Calculated properties

electron-impact cracking of Ru(CO)2(NH3) gas to Ru(CO)2⁺ + NH3 + 2e⁻ was studied in CCSD(T)//ωB97X-D3(BJ) (remark: not checked against measurements), where its thermochemical threshold energy at 0 K equals 9.12 eV.
Within r2SCAN-D4//ωB97X-D3(BJ), the gas-phase dissociative electron attachment e⁻ + SiMe3(OtBu) → SiMe3⁻ + OtBu (remark: not checked against measurements) is found to have a thermochemical threshold energy at 0 K of 4.05 eV.